Simulation summary

LaCuAl3 (space group I4mm) by DFT-PBE => shear modulus 52 GPa, E 129 GPa
LaY3S6 (space group P21/m) by DFT-r2SCAN => shear modulus 35 GPa, E 91 GPa
BO4V (space group I4_1/amd) by DFT-PBE => shear modulus 161.9 GPa, E 399 GPa
AsP3Re4 (space group R3) by DFT-r2SCAN => shear modulus 66 GPa, E 178 GPa
Au2Ca (space group Imma) by DFT-r2SCAN => shear modulus 16 GPa, E 44 GPa
DyGaPd2 (space group P6_3/mmc) by DFT-PBE => shear modulus 35.7 GPa, E 96 GPa
NiCoPt2O6 (space group Cmmm) by r²SCAN+U => shear modulus 84 GPa, E 225 GPa
FeTaO4 (space group Cmmm) by r²SCAN+U => shear modulus 104 GPa, E 269 GPa
Mo2ScSn6 (space group C222) by DFT-r2SCAN => shear modulus 64.6 GPa, E 162 GPa
HgLa2Sb4 (space group P-4m2) by DFT-r2SCAN => shear modulus 26 GPa, E 67 GPa
Ir3TiVZn (space group P4/nmm) by DFT-r2SCAN => shear modulus 110 GPa, E 289 GPa
EuFe2Si2 (space group I4/mmm) by DFT-r2SCAN => shear modulus 60 GPa, E 150 GPa
scrutinyite-type O2Sn by DFT-PBE => shear modulus 78.3 GPa, E 203 GPa [expt.: O2Sn (P42/mnm): Young's modulus 263 GPa (298 K); O2Sn (rutile, P42/mnm): shear modulus 101.67 GPa (298 K, Hill average from single-crystal constants, ultrasonic pulse)]
F15Li2NbTi2 (space group I4/m) by r²SCAN+rVV10 => shear modulus 19.2 GPa, E 47.6 GPa
Br5KrNb (space group P-1), spin polarization neglected by r²SCAN+rVV10 => shear modulus 5 GPa, E 13 GPa
Ag3Al2Mg (space group Immm) by DFT-r2SCAN => shear modulus 32 GPa, E 87 GPa